First-principles data

[rSCAN] ZrTiPd₂Si₂ [P4̄m2, tetragonal]: formation enthalpy = -0.75 eV per atom
[LDA] TaPt3Se8 [C2/m], at 6 GPa: density of states N(E) averaged over approximately EF ± 0.4 eV = 0.357 states/eV per atom
[HSE06] Ti₃Sn [Pm3̄m, cubic], under biaxial strain of -1.2% in the (110) plane (remark: doubtful): mean Fermi velocity ⟨vF⟩ = 2.227 10⁵ m/s
[TPSSh] Al₂SSe₂ [Cc, monoclinic], same cell size and shape as Ga₂SSe₂: calculated lowest direct band-gap energy E_dir = 3.586 eV